First-principles data

## reaction Rh(acac)(cod)* → Rh(acac)* + cod* on Rh(211) precovered with 4.5 Si per nm², 1.78 nm² cell, acac: acetylacetonate, cod: 1,5-cyclooctadiene
rev-vdW-DF2 results
remark: DFT didn't follow the whole path
transition-state Rh–C bond length for the bond being broken: 2.84 Å
magnitude of the imaginary frequency at the transition state in the rigid-slab approximation: 71 cm^-1
total net Bader charge of the adsorbed species in the TS geometry: -1.30 e
zero-point energy correction to the forward activation energy: -0.07 eV